| Crystal | Space group | Method | Heat of formation [eV/atom] | experiment |
|---|---|---|---|---|
| hexagonal CdS | P63/mmc | r²SCAN | -0.67 | CdS (ZnS type): formation enthalpy = -162 kJ/mol |